compound; case; theory; remark; result
(111) surface of germanium with every outermost atom terminated by a single hydrogen atom; etch step (*Ge)GeH2Cl + HF(g) → *GeH + GeH2ClF(g) (HF breaking the last Ge-Ge back bond), lateral cell size: 1.25 nm²; transition-state theory on RPBE//r2SCAN+rVV10; r2SCAN+rVV10 missed its lab check on barriers; "log₁₀ of the barrier-crossing rate (s⁻¹ per free site) from the gas phase at 25 °C and 1 Torr -25.1; log₁₀ of the barrier-crossing rate (s⁻¹ per free site) from the gas phase at 250 °C and 1 Torr -13.1; log₁₀ of the barrier-crossing rate (s⁻¹ per free site) from the gas phase at 600 °C and 1 Torr -6.6"
silanol-terminated SiO2(101) in the α-cristobalite structure, α_OH = 4.9 OH/nm² (single silanols only); "reaction O-Co(EtCp)* + H2O → O-Co(OH)* + EtCpH (co-reactant's ligand exchange; following O-H* + Co(EtCp)2 → O-Co(EtCp)* + EtCpH; the grafted Co is bonded to one O and one OH of the surface), 1.63 nm² simulation cell"; transition-state theory on rev-vdW-DF2//r2SCAN+rVV10; "r2SCAN+rVV10 missed its lab check on barriers; a spin crossing wasn't calculated; the products lie above the transition state"; "log10 r (r in s⁻¹ per free site), from the gas phase at 1 Torr and 300 °C -0.3; log10 r (r in s⁻¹ per free site), from the gas phase at 1 Torr and 400 °C 0.0"